Simulation summary

GGA-PBE gives pyrochroite (manganese dihydroxide) (P3̄m1) a formation energy from the elements of -1.09 eV per atom. In experiments on it, the formation enthalpy is -166.2 kcal/mol (298 K).
r2SCAN+rVV10 gives RbLiY₂Se₄ (R3̄m) a formation energy from the elements of -2.00 eV per atom.
r²SCAN predicts that GdYF₆ (Pmc2₁) has a formation energy from the elements of -4.45 eV per atom.
HSE gives BeAlH5 (P21) a formation energy from the elements of -0.05 eV per atom.